Simulation summary

| crystal | symmetry | case | functional | result |
|---|---|---|---|---|
| monoclinic ruthenium tetroxide | C2/c | +2% biaxial strain in the (001) plane, other dimensions held | r2SCAN+D3(BJ) | calculated band gap Eg 2.62 eV |
| cubic AlCuPtSc | F4̄3m | - | HSE06 | V/N 15.5 Å3/atom |